Within ωB97M-V//PBE0-D3(BJ), the gas-phase reaction GaMe3(OH2) → GaMe3 + H2O (remark: this method missed its lab check) is found to have a bond dissociation enthalpy (BDE) at 298 K of 38.1 kJ/mol, a Gibbs energy change on reaction at 298 K and 1 bar of 1 kJ/mol, a Gibbs energy change on reaction at 500 K and 1 bar of -24 kJ/mol and a Gibbs energy change on reaction at 700 K and 1 bar of -47 kJ/mol.
the CoSi(100) surface reaction SiHN(C(CH3)(NCH(CH3)2))(CH(CH3)2) → iPr-amd + SiH (Co/Si termination, all species adsorbed) (iPr-amd: N,N'-diisopropylacetamidinate) was studied in r2SCAN+rVV10//rev-vdW-DF2 (remark: not checked against measurements; the slab's lower magnetic state isn't used), where its ΔE of reaction with adsorbates at infinite separation equals -0.16 eV.
Within scalar-relativistic CCSD(T), a neutral Na atom interacting with a neutral W atom in vacuum (lowest electronic state found, relative to the separated-atom limit) (remark: not checked against measurements; lacks spin-orbit coupling, which matters here) is found to have a pair potential V(r) at r = 0.9 Å of 143.1 eV, a pair potential V(r) at r = 1 Å of 94.63 eV, a pair potential V(r) at r = 1.1 Å of 63.03 eV, a pair potential V(r) at r = 1.2 Å of 41.70 eV, a pair potential V(r) at r = 1.3 Å of 27.83 eV and a pair potential V(r) at r = 1.4 Å of 18.82 eV.
Within r2SCAN+rVV10, polar orthorhombic (Pca21) Hf0.5Zr0.5O2 with Y on 6.25% of the cation sites and F on 3.12% of the anion sites (stress-free, one quasi-random Hf15Zr15Y2O62F2 cell, uniform polarization reversal with the polar and spacer layers swapping roles) is found to have a saddle-point volume per cation site of 34.02 Å^3 and a theoretical energy band gap (at the transition state) of 4.8 eV.
Within r2SCAN with semicore states, an O atom (bonded to 2 In and 1 Zn at 1.95 to 2.21 Å) in a-InGaZnO4 (low density, 5.53 g/cc) (defect-free, melt-quenched sample 7) (remark: such values missed their lab check; a learned potential made the glass) is found to have a ¹⁷O C_Q of 4.42 MHz.
perovskite BaTiO3 with 5 Sn for Ti in 8 formula units (one quasi-random cell, stress-free, space group Amm2, pseudocubic axes a ≤ b ≤ c) was studied in PBEsol (remark: not checked against measurements), where its a-axis length equals 4.052 Å, its unit-cell edge length b equals 4.087 Å, its cell length c equals 4.087 Å, its formula-unit volume equals 67.68 Å^3, its average bond angle at the anions bridging octahedra equals 177.1 ° and its greatest deviation of any interaxial angle from 90° equals 0.1 °.
the gas-phase reaction Mo(PF3)4 → Mo(PF3)3 + PF3 was studied in PBE0-D3(BJ), where its reactant Mo-P distance to the leaving group equals 2.345 Å, its overall Wiberg-Mayer bond order between the leaving ligand and the rest of the complex equals 0.75, its relaxed stretching force constant of the bond being broken equals 152 N/m, its total Bader charge of the departing ligand in the reactant complex equals -0.12 e and its De (frozen fragment geometries) equals 180 kJ/mol.
Within HSE06-D3//r2SCAN+rVV10, ZnEt2 adsorbed on aminated monoclinic HfO2(001), with 3.8 bridging NH2 and 3.8 bridging OH per nm² (molecular adsorption, coverage 0.95 nm⁻²) (remark: not checked against measurements; the surface is metastable, as it has a lower form) is found to have an adsorption energy, defined as E(adsorbate/surface) − E(surface) − E(free adsorbate) of -1.18 eV.
thermal ALD of Ni2Si on Ni-terminated δ-Ni2Si(100) (axes b < a < c) from NiCp2, then Si2Cl6, then H2 (doses: 10 Pa for 2 s then 100 Pa for 10 s then 100 Pa for 10 s, with 5 s purges) was studied in a mean-field microkinetic model on optB88-vdW//rev-vdW-DF2 (worse than guessing on published processes) (remark: this model missed its lab check; the model has no sink for the precursor's carbon, so any that stays limits growth; self-limited growth; the amount may depend on the film's assumed reach), where its net growth per cycle (GPC) of Ni at 300 °C equals 2.6 atoms/nm² and its net growth per cycle (GPC) of Si at 300 °C equals 1.3 atoms/nm².
Within BEEF-vdW + harmonic transition-state theory on rescaled rev-vdW-DF2 geometries and vibrations, outward diffusion of H at the ferromagnetic Co(0001) surface (initial state: most stable subsurface site down to 2.15 Å, final state: most stable surface site, 2.1 H atoms nm⁻², tunneling excluded) is found to have a decadic logarithm of the 200 °C rate coefficient in s⁻¹ of 11.1, a decadic logarithm of the 300 °C rate coefficient in s⁻¹ of 11.4 and a decadic logarithm of the 400 °C rate coefficient in s⁻¹ of 11.7.
Within binary-encounter-Bethe (BEB) theory on Hartree-Fock orbitals with an ωB97M-V threshold, gaseous Si(OMe)2(OtBu) (name: (tert-butoxo)dimethoxosilicon) (remark: not checked against measurements) is found to have a kiz (Maxwellian, Te = 2 eV) of 5.4e-16 m³/s, a kiz (Maxwellian, Te = 3 eV) of 3.7e-15 m³/s, a kiz (Maxwellian, Te = 5 eV) of 2.4e-14 m³/s and a kiz (Maxwellian, Te = 10 eV) of 1.4e-13 m³/s.
Within r2SCAN+rVV10, Se vacancy filled by CH in a freestanding 2H-MoSe2 monolayer (remark: a carrier spreads over the cell; such values missed their lab check) is found to have an acceptor ionization energy (0/−1) of 0.41 eV, an acceptor level (0/−1) below Ec of 1.16 eV and a vacuum-referenced (0/-1) charge transition level of -5.17 eV.